Computed values

Within r²SCAN, LuMg2S3 [C2/m, No. 12] is found to have a crystal density of 4.84 g/cm3, an energy above the convex hull of competing phases of 139 meV per atom, an energy of cohesion of 4.46 eV per atom and a D(E_F) of 0.35 per eV per atom.

K2SnGeH6 [R3m, No. 160] was studied in r²SCAN+rVV10, where its crystal density equals 2.54 g/cm3, its energy above the convex hull of competing phases equals 90 meV per atom and its energy of cohesion equals 2.43 eV per atom.

Within r²SCAN+rVV10, CsNaTiSe3 [Cmcm, No. 63] is found to have a crystal density of 4.10 g/cm3, an energy above the convex hull of competing phases of 11 meV per atom and an energy of cohesion of 3.91 eV per atom.

LiZrPt2 [P6_3/mmc, No. 194] was studied in r²SCAN, where its crystal density equals 12.19 g/cm3, its energy of cohesion equals 5.62 eV per atom and its D(E_F) equals 0.37 per eV per atom.